{"formula": "Mg2Pt3In", "sg": "Cmmm, orthorhombic", "xc": "r2SCAN", "reflectivity at 450 nm [%]": 53, "reflectivity at 550 nm [%]": 52, "reflectivity at 633 nm [%]": 60, "reflectivity at 650 nm [%]": 62}